Calculated properties

Q: What does GGA-PBEsol give for Co2NiPt2CuAl6 (Pmm2) (+2.4% uniaxial strain along [001], other dimensions held)?
A: The electronic density of states near the Fermi level (within about 0.4 eV) is 0.401 states/eV per atom, the strain-induced change in total energy is 6.391 meV atom⁻¹ and the tension-positive uniaxial stress is 6.703 GPa.

Q: What does LDA give for Y₃Al₂ (P4₂/mnm) (+2.4% uniaxial deformation along [001], cell otherwise fixed)?
A: The electronic density of states near the Fermi level (within about 0.4 eV) is 1.170 states/eV per atom, the strain-induced change in total energy is 4.235 meV atom⁻¹ and the tension-positive uniaxial stress is 2.282 GPa.